Calculations on Hf2IrCu (Fm-3m) with AM05 yield an average DOS within approximately ±0.2 eV of the Fermi level of 0.672 states/eV per atom and a mean carrier speed at the Fermi energy of 4.213 10⁵ m/s.

With r²SCAN, we obtain for trigonal In<sub>4</sub>N<sub>2</sub>PSb (#156) (at the lattice parameters of In<sub>4</sub>N<sub>2</sub>PAs) a lowest zone-center optical phonon frequency (negative if imaginary) of 16.45 cm^-1.

Calculations on MgTiNi4 (F-43m) with vdW-DF-C09 yield an average DOS within approximately ±0.2 eV of the Fermi level of 0.704 states/eV per atom.

With r2SCAN+rVV10, we obtain for rhombohedral Al<sub>2</sub>NP (#160) (-1.2% biaxial strain parallel to (0001)) a V/N of 15 A^3/atom.